Calculated properties

Task: estimate the DFT (r2SCAN) result for the (1 1 0) DyOF surface (F-43m, cubic) (remark: 4f levels left out).
Answer: valence band maximum below the vacuum level 5.60 eV

Q: What does hybrid DFT (HSE06) give for Ga7BN8 (Pmm2, orthorhombic) (nonmagnetic calculation)?
A: The formation energy from the elements is -0.51 eV/atom.

Q: What does hybrid DFT (HSE06) give for LaLu(BO3)2 (Pmc21, orthorhombic)?
A: The calculated lowest direct bandgap is 6.21 eV.

Task: estimate the DFT (r2SCAN) result for CaHf3O7 (R-3m, rhombohedral).
Answer: density 8.98 g cm⁻³, ΔE vs. competing phases 135 meV/atom and cohesive energy of the solid 7.33 eV/atom

Task: estimate the PBE0 result for MgSiO3 (P-1).
Answer: net magnetic moment μ 0.00 μB per atom

Q: What does r2SCAN+rVV10 give for the (5 0 1) CuMg3AlTe5 surface (C222, orthorhombic)?
A: The surface energy σ is 0.49 J/m2.

Task: estimate the DFT (r2SCAN) result for BeAl2SiN4 (Pna21).
Answer: density 3.26 g cm⁻³, ΔE vs. competing phases 20 meV/atom and cohesive energy of the solid 5.85 eV/atom

Task: estimate the the study of doping limits (r2SCAN, against HSE06's band edges) result for Cs3TiS3 (P-1, triclinic).
Answer: n-type doping limit (E_CBM − EF) 0.14 eV and p-type pinning level E_pin − E_VBM -1.03 eV

Q: What does DFT (r2SCAN) give for Ti3Re2AlB4 (P63/mmc, hexagonal)?
A: The density is 8.66 g cm⁻³, the cohesive energy of the solid is 6.40 eV/atom and the total DOS at the Fermi energy is 0.501 per eV per atom.

Task: estimate the DFT (PBEsol) result for KTi3N4 (R-3m, rhombohedral).
Answer: formation energy from the elements -1.45 eV/atom

Q: What does DFT (r2SCAN) give for Fe2GeSi (P4/mmm)?
A: The K0 is 236 GPa.

Task: estimate the r2SCAN+rVV10 result for Cs2MgH4 (I4/mmm).
Answer: K0 20 GPa

Task: estimate the hybrid DFT (HSE06) result for Ni2O3 (R-3c).
Answer: calculated electronic band gap 0.00 eV

Q: What does r2SCAN+rVV10 give for the (11-24) LiBaSb surface (P63/mmc, hexagonal)?
A: The surface energy σ is 0.70 J/m2.

Task: estimate the DFT (r2SCAN) result for Tm3B5O12 (Pmna, orthorhombic).
Answer: formation energy from the elements -3.22 eV/atom

Task: estimate the hybrid DFT (HSE06) result for Sr16AcBi8Sc7O48 (P-1, triclinic).
Answer: cell volume per atom 14.0 Å³ per atom

Q: What does DFT (r2SCAN) give for HgIn2S4 (Fd-3m)?
A: The K0 is 72 GPa.

Q: What does DFT (r2SCAN) give for face-centered cubic Zr?
A: The formation energy from the elements is 0.07 eV/atom.

Q: What does DFT (r2SCAN) give for Y4Pt2N (Fd-3m, cubic)?
A: The formation energy from the elements is -1.31 eV/atom.

Q: What does DFT (r2SCAN) give for Gd3Si2O8Br (Ima2, orthorhombic)?
A: The cell volume per atom is 14.2 Å³ per atom.

Q: What does DFT (r2SCAN) give for HfAsS (P4/nmm, tetragonal)?
A: The formation energy from the elements is -1.14 eV/atom.

Task: estimate the r2SCAN+U+rVV10 result for LiTiV2F15 (R3c, rhombohedral) (nonmagnetic calculation).
Answer: density 3.14 g cm⁻³

Task: estimate the r2SCAN+rVV10 result for CsCrTe (P4/nmm, tetragonal).
Answer: calculated electronic band gap 0.62 eV

Task: estimate the DFT (r2SCAN) result for BaOs2B2 (I4/mmm).
Answer: K0 101 GPa